{"compound": "monoclinic Cu₂GeS₃", "method": "GGA-PBEsol", "median optical excitation energy [eV]": 2.390}
{"compound": "Be4IrAl", "space_group": "F-43m", "method": "HSE06+BSE", "median optical excitation energy [eV]": 4.042}
{"compound": "NbO₄Sb", "space_group": "Cmc2₁", "method": "HSE", "median optical excitation energy [eV]": 7.888}
{"compound": "KNaTe", "space_group": "P4/nmm", "method": "HSE06+BSE", "median optical excitation energy [eV]": 4.088}
{"compound": "ordered Sn₀.₅Ge₀.₅Se₂", "space_group": "I4̄", "system": "superlattice, 1/1 stacking", "method": "r2SCAN+D3(BJ)", "median optical excitation energy [eV]": 4.917}
{"compound": "Cd₃Hg₃S₄Se₂", "space_group": "P1", "system": "superlattice, 2/2 stacking", "method": "r²SCAN", "median optical excitation energy [eV]": 3.854}
{"compound": "rhombohedral perovskite KNbO₃", "method": "RS-DDH", "median optical excitation energy [eV]": 8.696}
{"compound": "ordered Rb₀.₅K₀.₅O", "space_group": "Aem2", "system": "superlattice, 1/1 stacking", "method": "rSCAN", "median optical excitation energy [eV]": 10.06}
{"compound": "La₂Se₃", "space_group": "P2₁/m", "method": "HLE17", "median optical excitation energy [eV]": 4.203}
{"compound": "BaO₆PbTi₂", "space_group": "P4mm", "system": "superlattice, 1/1 stacking", "method": "DD-PBE0", "median optical excitation energy [eV]": 7.615}
{"compound": "ordered La₂Se₁.₅S₁.₅", "space_group": "Pm", "system": "superlattice, 1/1 stacking", "method": "TPSSh", "median optical excitation energy [eV]": 5.471}
{"compound": "AsLiSSe", "space_group": "Pm", "method": "HSE", "median optical excitation energy [eV]": 1.500}
{"compound": "InO₄V", "space_group": "I4₁/a", "method": "sX-LDA", "median optical excitation energy [eV]": 7.534}
{"compound": "CsLaCdS3", "space_group": "Cmcm", "method": "SOGGA", "median optical excitation energy [eV]": 5.700}
{"compound": "AlSb", "space_group": "P42/mnm", "method": "r²SCAN", "median optical excitation energy [eV]": 3.916}
{"compound": "Al2SeSBr2", "space_group": "Pm", "method": "mTASK", "median optical excitation energy [eV]": 9.814}